Computed values

Compound, Space group, Method, Formation energy per atom [eV per atom]
MgPo6Te2, P4/nmm, r²SCAN, -0.18